## Sn5Ag4Ba2 in Immm
r2SCAN results
average Ba Bader charge: 1.24 e
average Ag Bader charge: -0.34 e
average Sn Bader charge: -0.23 e